DFT results

Zn₄C₄PN₇ (No. 1); HSE; theoretical density 3.121 g/cm3; average nearest-neighbor distance ⟨dNN⟩ 1.442 Å; a-axis length 5.378 Å; b lattice parameter 6.826 Å; unit cell dimension c 7.295 Å; average N nearest-neighbor distance 1.219 Å
Ba3SrPt3 (R-3), neutral Sr interstitial, 28-atom cell; r²SCAN; D(E) averaged from about 0.4 eV below to about 0.4 eV above EF 0.482 states/eV per atom
ordered Si₀.₅Ge₀.₃Sn₀.₂ (No. 8), point defect Si(Sn)× (next to 2 Ge and 2 Si), 30-atom cell, from the pure elements; optB88-vdW (remark: doubtful: it includes the strain energy of another functional's geometry); ΔEf -0.4 eV
Y₂SnN (No. 166), point defect Vac(Sn)×, 28-atom cell; r²SCAN; D(E) averaged from about 0.4 eV below to about 0.4 eV above EF 0.387 states/eV per atom